Calculated properties

Q: What does PBEsol+U give for InAuO (Cmme) (remark: doubtful)?
A: The DOS within ~0.2 eV of EF is 0.068 states/eV per atom.

Task: estimate the PBEsol result for CuCoAl2 (P4/mmm).
Answer: DOS within ~0.2 eV of EF 0.477 states/eV per atom and ⟨vF⟩ 4.418 10⁵ m/s

Task: estimate the r2SCAN+D3(BJ) result for Bi8Te9 (R-3m) (+2% biaxial (0001) strain at constant perpendicular cell length).
Answer: strain energy Es 7.602 meV atom⁻¹ and average in-plane stress (tensile positive) 1.665 GPa

Q: What does PBE+D3(BJ) give for MoPtS4 (P-6m2) (uniaxial ε_[11-20] = +1.6%, ε⊥ = 0)?
A: The computed energy band gap is 0.00 eV.